First-principles data

Task: estimate the DFT-PBEsol result for Ru3CoNi4 (P2/m) (+3.38% shear strain between [001] and [010]).
Answer: net magnetic moment 0.35 μB per atom

Task: estimate the PET-OMat-S (machine-learned potential) result for ordered Cd0.25Hg0.75Te (P-4m2).
Answer: volume 36.9 Å³ per atom